| crystal | space group | system | experiment | theory | remark | result |
|---|---|---|---|---|---|---|
| orthorhombic GeS | - | -1.6% uniaxial strain along [001] | - | r2SCAN+rVV10 | - | lowest q = 0 optical phonon frequency ν_opt (minus sign if imaginary) 45.40 cm⁻¹ |
| Cd4HgS4Te | I-4m2 | - | - | HISS | - | calculated energy gap 1.42 eV |
| Hf2ZrGa3Al6 | Fmmm | - | - | r²SCAN | - | DOS near EF (about ±0.4 eV) 0.288 states/eV per atom; highest zone-center phonon frequency of the computed cell 341.1 cm⁻¹; mixing energy relative to HfGaAl2 and ZrGaAl2 in the I4/mmm structure 0.184 meV/atom |
| half-Heusler MgPtSb | - | - | - | WC | - | lowest q = 0 optical phonon frequency ν_opt (minus sign if imaginary) 140.7 cm⁻¹ |
| In4N3Sb | Pmm2 | - | - | LDA | doubtful: it includes the strain energy of another functional's geometry | E_f 0.03 eV per atom |
| TaRh2 | Cmmm | - | - | GAM | - | calculated energy gap 0.00 eV |
| Cs2TeCl4I2 | I4/mmm | - | - | r²SCAN | - | electron effective mass 0.43 m0 |
| BeZnCd4Te6 | Cm | - | - | GGA-PBEsol | doubtful | average high-frequency dielectric constant 8.507; long-wavelength refractive index n∞ averaged over polarisation directions 2.917 |
| ScSnO2 | C2/m | - | - | HSE | - | DOS near EF (about ±0.4 eV) 0.102 states/eV per atom |
| MnPd5 | Cmmm | - | - | PBEsol+SOC | - | calculated energy gap 0.00 eV |
| PtN2O2 | R-3m | +1.5% biaxial strain in the (0001) plane | - | rev-vdW-DF2 | - | strain energy 4.155 meV/atom; ⟨σ∥⟩ (tension positive) 3.409 GPa |
| RbFeS2 | C2/c | on the lattice of RbFeSe2 | - | LDA | - | net spin moment 0.00 μB/atom |
| BaMgO2 | P4/nmm | - | - | vdW-DF3-opt2 | doubtful | reciprocal of the direction-averaged inverse hole effective mass 1.532 m0 |
| GaAl2P3 | I-4m2 | - | - | r²SCAN | without LO-TO splitting | maximum zone-center phonon frequency (no LO-TO splitting) 460 cm⁻¹ |
| InGa5P3Sb3 | P3m1 | - | - | MACE-MPA-0 (machine-learned potential) | - | lowest q = 0 optical phonon frequency ν_opt (minus sign if imaginary) 27.64 cm⁻¹ |
| LiFe2SiP | I4mm | - | - | GGA-PBEsol | - | elastic stiffness coefficient c33 233.0 GPa; elastic stiffness coefficient c44 49.58 GPa; polycrystalline Poisson's ratio ν (Hill average) 0.312; polycrystalline longitudinal elastic wave velocity vl 6.981 km/s; S-wave velocity of the polycrystalline material 3.652 km/s; Debye temperature ΘD from the average sound velocity 519.3 K |
| Cd5Hg3S8 | P3m1 | -1% biaxial strain in the (0001) plane | - | Stillinger-Weber (force field) | - | lowest q = 0 optical phonon frequency ν_opt (minus sign if imaginary) 26.66 cm⁻¹ |
| SnGeSi6 | R3 | - | - | GFN1-xTB (tight binding) | - | volume 20.9 A^3/atom |
| FeC2 | Cmmm | on the lattice of FeB2 | - | r²SCAN | - | DOS near EF (about ±0.4 eV) 0.347 states/eV per atom; spin polarization ratio near the Fermi energy -67.83 %; highest spin moment of any atom 2.063 μ_B |
| NaInSe2 | I-42d | on the lattice of NaGaSe2 | - | GGA-PBEsol | - | lowest q = 0 optical phonon frequency ν_opt (minus sign if imaginary) 30.26 cm⁻¹; average high-frequency dielectric constant 5.748; long-wavelength refractive index n∞ averaged over polarisation directions 2.397 |
| Sc3As2Se | Immm | - | - | GGA-PBEsol | - | incompressibility 92 GPa |
| YScAu2Ga2 | P-3m1 | - | - | r2SCAN+SOC | - | E_f -0.90 eV per atom |
| CuBC4N4 | P-43m | - | - | GGA-PBEsol | - | lowest q = 0 optical phonon frequency ν_opt (minus sign if imaginary) 87.84 cm⁻¹ |
| scheelite-type PbWO4 | I4_1/a | started as I41/a | formation enthalpy -1.9369 eV/atom (tetragonal, 298 K) | GGA-PBEsol | - | E_f -1.95 eV per atom |